## Si, Cd_Si, charge -2
r²SCAN results
remark: such values missed their lab check; one k-point can split like atoms by about 0.3 eV; the frozen core may make Si's shifts 10 to 20% too large
silicon 2p initial-state chemical shift in binding energy, referenced to the perfect lattice and averaged over the 3 atoms in the lower-valued of 2 distinct sets lying 2.5 Å from the centre of the defect: -1.31 eV
Si 2p BE shift vs. defect-free bulk in the initial-state approximation (single atom 2.5 Å from the defect centre, higher-valued of 2 environments at this distance): -1.25 eV
ΔE_B(Si 2p) relative to the perfect crystal (initial state, mean of 11 atoms 3.9 Å from the defect centre): -0.63 eV